compound, space group, system, functional, result
Sc2Co5NiB, "I4mm, tetragonal", -, r²SCAN, volume 11.7 Å³ per atom
PbBiAl2O5F, P4/m, -, r²SCAN, bulk modulus 62 GPa
Ra(NO3)2, Pa-3, -, HSE06, calculated band gap 5.66 eV
NaSnP, "P6_3mc, hexagonal", -, HSE06, calculated least direct gap 1.79 eV
CaAg2ZrO4, P2/c, -, HSE06, calculated least direct gap 3.74 eV; calculated band gap with spin-orbit coupling 3.44 eV
BaSrAlTaO6, "P4/nmm, tetragonal", (110) slab, r²SCAN, surface energy 1.35 J/m²
HfTe8, "P-31m, trigonal", -, r2SCAN+rVV10, density 6.61 g/cm³; energy above competing phases 77 meV/atom; cohesive energy 3.23 eV/atom
Ga5Al3SiO14, Cm, -, r²SCAN, bulk modulus 194 GPa
B2 VRu, "Pm-3m, cubic", -, r²SCAN, density 9.38 g/cm³; energy above competing phases 17 meV/atom; cohesive energy 5.80 eV/atom; states at Fermi level 0.97 per eV per atom
Cs2SrCaI6, "P2_1/c, monoclinic", -, HSE06, calculated least direct gap 5.11 eV
Ba7Al2Se9, "P312, trigonal", -, HSE06, calculated band gap 2.23 eV
Zr5Al6C9, R-3m, -, r²SCAN, calculated band gap 0.00 eV
CaPb2Bi2, "R-3m, rhombohedral", -, r²SCAN, magnetic moment 0.00 μB per atom
ScNbCoAl3, "P6_3mc, hexagonal", (21-30) slab, r²SCAN, surface energy 1.92 J/m²
MgRhTl, "Pmma, orthorhombic", -, r²SCAN, volume 20.6 Å³ per atom
Ta20C19, C2/m, (40-1) surface, r²SCAN, surface energy 1.73 J/m²
Ba4Hf4O11(O2), Immm, -, r²SCAN, hole self-trapping energy 0.57 eV; depth of the self-trapped hole's level 1.55 eV; depth of the level of a hole self-trapped on O 1.55 eV
Sc2Ni3Ga, "P6_3/mmc, hexagonal", -, PBEsol, bulk modulus 144 GPa
Cs2MgGeTe2Se2, "C2/c, monoclinic", -, HSE06+D3, calculated band gap 2.32 eV
Ge17Se2, R-3m, -, PBEsol, density 5.24 g/cm³; states at Fermi level 0.01 per eV per atom
Pd11Sb2As2, "Fd-3m, cubic", -, r²SCAN, magnetic moment 0.00 μB per atom
BaInGeF, "P4/nmm, tetragonal", -, r2SCAN+rVV10, magnetic moment 0.00 μB per atom
GaSiHSe, Pnma, -, r²SCAN, magnetic moment 0.00 μB per atom
Sc2SeS2, Immm, -, r²SCAN, volume 22.8 Å³ per atom